DFT results

* 4H-CSi, substitutional In impurity at the C site, 4H phase, h site of the C sublattice, +1 charge state, spin moment 2 μ_B: PBEsol (remark: its small supercell probably lowers the symmetry; from a small supercell, whose images affect the defect strongly; sensitive to a small gap between the defect's levels) stretching force constant between In and Si (the nearest Si) 15.4 eV/Å², stretching force constant between In and Si (the 2nd to 4th nearest Si) 11.9 eV/Å²